Simulation summary

Zr2SrPbO6 in P4/mmm, at 12 GPa; HSE06@PBE; calculated E_g^dir: 4.666 eV
B1 CsBr, (001) in-plane biaxial strain of -4.5%, no out-of-plane cell relaxation; GW (G0W0@LDA); calculated E_g^dir: 6.657 eV; vs lab value: unstrained CsBr (CsCl type, Pm-3m): band gap = 7.3 eV (mostly low-temperature values)